DFT results

We ran r²SCAN on an O atom (bonded to 4 In; 3.24 Å from the defect) at interstitial H (charge -1; as a hydroxyl; nearest metals In at 2.5 Å, Zn at 2.5 Å, In at 2.6 Å, In at 2.7 Å and In at 3.0 Å) in a-In-Zn-O (cation ratio In:Zn = 2:1) (remark: such values missed their lab check; a learned potential made the glass; it may ionize in a larger cell; metals trap two of the electrons, and in HSE06 such forms are almost never as stable as charge +1) and found that its ¹⁷O NMR quadrupolar coupling parameter C_Q is -1.59 MHz and its electric-field-gradient (EFG) asymmetry η is 0.44.
We ran r2SCAN on r2SCAN+rVV10 geometries on a surface Ta atom (bonded to 10 Ta, and to 2 C and 2 O of the adsorbate; level with the adsorbate-free surface's top heavy atom) beside the adsorbed product of the step Mo(CO)6 → Mo(CO)5* + CO* on pristine tantalum (110) substrate (surface concentration Γ = 0.81 nm⁻²) (remark: the product may have lower forms) and found that its net Bader charge of the tantalum atom in the ground state is 0.69 e and its Q_Bader of Ta (final state, incl. core-hole charge) is -0.01 e.
We ran HSE06 (partly with r2SCAN force constants) + T-matrix and Boltzmann transport on Li on In's site in bixbyite In2O3 [Ia-3] (C2-symmetric In site, charge +1, 1 unpaired electron, no free-carrier scattering, 1e20 defects/cm³) (remark: the same calculation in r2SCAN missed its lab check on dopants that give free carriers; leaves out scattering by the defect's spin or reorientation; rough, as an atom is too loosely held to be harmonic) and found that its κ_lat at 300 K with the defects modeled as pure mass disorder is 12.2 W m⁻¹ K⁻¹.
When a C atom (in C2H6N; bonded to 3 H and N; one of 2 alike) of reacted Ta(NMe2)5 (split into C8H24N4Ta (on Co and Si) and C2H6N (on Si)) on bare CoSi2(111) slab whose topmost trilayer is Si–Co–Si (surface concentration Γ = 0.91 nm⁻²) is calculated with RPBE ΔSCF on r2SCAN+rVV10 geometries (remark: not checked against measurements; other products may be lower), the C 1s XPS chemical shift vs. C bonded to 3 H and N in gas-phase Ta[N(CH3)2]5 (adsorbate-free surface work function added) is -0.29 eV.
We ran PBE0-D3(BJ) on r2SCAN+rVV10 geometries on the reaction Si-H + HCl → Si-Cl + H2 of one molecule with one Si-H bond in amorphous Si:H at 10 at.% H concentration (cell composition H12Si108) (reacting bond 1.49 Å long, chosen for a low transition-state energy, attacked atom Si bonded to H (1.49 Å) and three Si (2.40, 2.44, 2.47 Å), leaving atom H bonded to 1 Si) (remark: a learned potential made the glass) and found that its computed gamma-point energy gap of the simulation cell before exposure to the molecule is 2.33 eV, its computed supercell band gap at Γ with the unreacted molecule nearby is 2.33 eV and its computed supercell band gap at Γ in the product state is 2.29 eV.
We ran rev-vdW-DF2 on the band of the Si-N stretch of NH2 bonded to Hf and Si (4 modes per cell) at the reacting site before the step N-HfCl(NH2)2* + NH3 → N-Hf(NH2)3* + HCl (earlier: HfCl4 binds at N-H and loses Cl as HCl, then NH3 replaces the grafted group's Cl with NH2, releasing HCl (twice)) on β-phase Si3N4 (0001) surface with areal densities of 6.0 NH2/nm² and 6.0 NH/nm² (simulation cell of 1.5 nm²) (remark: not checked against measurements; less sure, as it couples to atoms that were held) and found that its surface-normal component of the infrared intensity per cell is 21 km/mol.
We ran DD-PBE0 on HSE06 geometries on a technetium substitutional on germanium (TcGe) in argutite (GeO2) (charge +1, spin 1, about C2h symmetry, nucleus: Ge with 6 O at 1.85 to 1.91 Å, 3.48 Å from the atom with the most spin, mean of 4 alike) (remark: the ground state is unsure; the isotropic part lacks core polarization) and found that its isotropic component of the germanium-73 hyperfine tensor is -1.95 MHz and its ⁷³Ge anisotropic hf coupling A_aniso (A∥ = A_iso + 2A_aniso) is -0.20 MHz.
When a silicon substitutional on oxygen (SiO) in β-Ga2O3 (three-coordinate oxygen site bonded to two tetrahedral gallium atoms, charge-neutral, silicon displaced from the site on relaxation, 1 × 10²⁰ defects per cm³, orientationally averaged) is calculated with HSE06 (partly with r2SCAN force constants) + T-matrix and Boltzmann transport (remark: the same calculation in r2SCAN missed its lab check), the κph at 300 K for a 20 nm phonon-boundary scattering length is 4.62 W m⁻¹ K⁻¹, the κph at 300 K for a 100 nm phonon-boundary scattering length is 7.02 W m⁻¹ K⁻¹ and the κph at 300 K for a 1000 nm phonon-boundary scattering length is 10.5 W m⁻¹ K⁻¹.